First-principles data

Calculations on the (100) surface of MgHgTe2 (Pmn21) (9.2 Å film) with HSE yield a valence band maximum below the vacuum level of 5.8 eV.